Simulation summary

According to HSE06, K on Sb's site in stibnite Sb2S3 (Pnma) (on the 4c site with 6 S neighbours at a mean 2.84 Å) has a nearest-neighbour K–S distance, charge state 0 of 2.98 Å, a displacement of K from the lattice site in charge state 0 of 0.77 Å, a nearest-neighbour K–S distance, charge state -2 of 3.02 Å and a displacement of K from the lattice site in charge state -2 of 0.57 Å.